Relaxed structures from a DFT study of Cu on Zn's site next to Li on Zn's site in ZnO (P63mc)

They can include metastable forms, forms that only their symmetry keeps from distorting, and reference structures, such as a clean host or a free molecule. Many lattices were held, and may come from another functional. Learned potentials proposed many of the starting structures, and made any amorphous part.

A supercell with the defect (1 Cu, 1 Li, 70 O and 68 Zn atoms, charge -1, net moment 1 μB), relaxed in HSE06:
140
Lattice="0 11.2078 -5.2115 8.0885 -8.4059 -5.2115 -8.0885 -8.4059 -5.2115" pbc="T T T"
O 0 -3.737 -13.655
O -0.005 -9.344 -13.647
Zn 0.018 -7.449 -13.044
Zn -1.576 -4.656 -13.036
Li 1.619 -4.662 -13.037
Zn -3.23 -1.867 -13.029
Zn 0.014 -1.911 -13.037
Zn 3.221 -1.91 -13.037
O -0.001 -13.075 -11.052
O -3.237 -7.475 -11.05
O -0.001 -7.477 -11.057
O 3.238 -7.477 -11.056
O 1.618 -4.677 -11.058
O -1.621 -10.277 -11.044
O 1.618 -10.278 -11.046
O -1.628 -4.669 -11.047
O -3.242 -1.863 -11.048
O -0.004 -1.861 -11.047
O 3.24 -1.861 -11.047
O -4.839 0.942 -11.032
O -1.615 0.94 -11.047
O 1.618 0.941 -11.048
O 4.851 0.94 -11.047
Zn 1.618 -6.507 -10.456
Zn 0.031 -3.755 -10.468
Zn 3.205 -3.755 -10.468
Zn 0.019 -14.953 -10.38
Zn 1.618 -12.15 -10.417
Zn -1.612 -12.149 -10.415
Zn 0.001 -9.337 -10.427
Zn -1.613 -6.535 -10.434
Zn -3.233 -3.732 -10.425
Zn -4.856 -0.917 -10.412
Zn -1.618 -0.934 -10.429
Zn 1.618 -0.937 -10.435
Zn 4.854 -0.934 -10.429
Cu -6.468 1.91 -10.351
Zn -3.234 1.881 -10.415
Zn 0 1.874 -10.425
Zn 3.236 1.874 -10.425
Zn 6.471 1.882 -10.416
O -4.851 -6.533 -8.461
O 1.618 -6.542 -8.451
O -0.004 -3.735 -8.457
O 3.239 -3.735 -8.457
O -6.469 1.827 -8.491
O -1.614 -12.138 -8.438
O 1.618 -12.133 -8.441
O -3.239 -9.339 -8.441
O -0.002 -9.337 -8.444
O 3.237 -9.337 -8.444
O -1.62 -6.538 -8.449
O 4.855 -6.538 -8.449
O -6.471 -3.734 -8.444
O -3.238 -3.736 -8.444
O 6.474 -3.735 -8.444
O -4.847 -0.939 -8.435
O -1.618 -0.933 -8.445
O 1.618 -0.932 -8.449
O 4.853 -0.933 -8.445
O -3.225 1.869 -8.438
O 0.003 1.871 -8.444
O 3.233 1.871 -8.444
O 6.462 1.869 -8.438
O -4.852 4.67 -8.444
O -1.617 4.671 -8.443
O 1.618 4.677 -8.449
O 4.853 4.671 -8.442
Zn -4.857 -10.267 -7.793
Zn -1.617 -10.275 -7.816
Zn 1.618 -10.275 -7.82
Zn 4.853 -10.275 -7.816
Zn -3.24 -7.468 -7.816
Zn 0.001 -7.467 -7.824
Zn 3.235 -7.467 -7.824
Zn -4.854 -4.673 -7.811
Zn -1.615 -4.667 -7.827
Zn 1.618 -4.668 -7.845
Zn 4.85 -4.667 -7.827
Zn -6.471 -1.862 -7.815
Zn -3.234 -1.868 -7.814
Zn 0 -1.874 -7.832
Zn 3.236 -1.874 -7.832
Zn 6.47 -1.868 -7.814
Zn -1.619 0.936 -7.819
Zn 1.618 0.933 -7.823
Zn 4.856 0.936 -7.819
Zn -4.869 0.957 -7.832
Zn -0.004 3.743 -7.822
Zn 3.24 3.742 -7.822
Zn -3.277 3.75 -7.824
Zn -1.623 6.539 -7.817
Zn 1.618 6.545 -7.815
O -6.471 -7.442 -5.879
O 1.618 -4.664 -5.851
O -3.237 -7.464 -5.844
O -0.002 -7.465 -5.84
O 3.237 -7.465 -5.84
O 6.472 -7.464 -5.844
O -4.852 -4.669 -5.84
O -1.617 -4.666 -5.842
O 4.852 -4.666 -5.841
O -3.232 -1.871 -5.833
O 0.001 -1.867 -5.847
O 3.235 -1.867 -5.847
O -1.616 0.931 -5.839
O 1.618 0.934 -5.844
O -3.225 3.737 -5.835
O 0.004 3.742 -5.842
O 3.231 3.742 -5.842
O -1.611 6.542 -5.837
O 1.618 6.546 -5.836
O -0.015 9.348 -5.823
Zn -4.873 -6.548 -5.168
Zn -1.627 -6.535 -5.209
Zn 1.618 -6.53 -5.22
Zn 4.862 -6.535 -5.208
Zn -3.241 -3.743 -5.204
Zn 0 -3.734 -5.214
Zn 3.235 -3.734 -5.214
Zn -4.854 -0.932 -5.215
Zn -1.615 -0.936 -5.209
Zn 1.618 -0.936 -5.216
Zn 4.851 -0.936 -5.209
Zn -3.24 1.871 -5.222
Zn -0.001 1.873 -5.223
Zn 3.237 1.873 -5.223
Zn -1.62 4.674 -5.214
Zn 1.618 4.678 -5.21
Zn 0.003 7.49 -5.202
O -3.239 -3.732 -3.226
O 0 -3.729 -3.232
O 3.236 -3.728 -3.232
O -1.614 -0.933 -3.231
O 1.618 -0.935 -3.238
O -0.003 1.873 -3.25
Zn 0.004 -1.861 -2.583
Zn -1.613 0.938 -2.604
Zn 1.617 0.94 -2.618
Zn 0.001 3.733 -2.6
